Mg$_{6}$GeO$_{8}$ (Fm$\bar{3}$m)
functional: HSE06 hybrid DFT
calculated band gap E$_{g}$: 6.19 eV

AlGa$_{3}$N$_{2}$P$_{2}$ (Cm)
functional: PET-OMAD-S (machine-learned potential)
enthalpy of formation: -0.43 eV/atom

NiInSn (Ima2)
functional: DFT (PBEsol)
remark: doubtful
N(E) within ~0.2 eV of E$_{F}$: 0.490 states/eV per atom

TiNbGe (P$\bar{6}$2m)
functional: r2SCAN meta-GGA
remark: doubtful
300 K lattice-scattering resistivity in the basal plane: 107.8 uOhm cm
c-axis resistivity due to electron-phonon scattering at 300 K: 184.4 uOhm cm
electron-phonon coupling constant λ: 0.483
electronic mean free path at T = 300 K: 2.437 nm